Simulation summary

formula; system; method; remark; absolute IR intensity A per cell (E-field perpendicular to the surface) [km/mol]
(101)-oriented alpha-cristobalite SiO2 with 4.9 Q3 Si-OH surface sites per nm²; band of the bend of OH bonded to Si (one mode per cell) at the reacting site after the step O-SiMe3* + InMe3 → O-InMe2* + SiMe4 (earlier: SiMe3(NMe2) binds at O-H and loses NMe2 as HNMe2), slab model with a cell area of 1.6 nm²; rev-vdW-DF2; "not checked against measurements; the product may have lower forms"; 38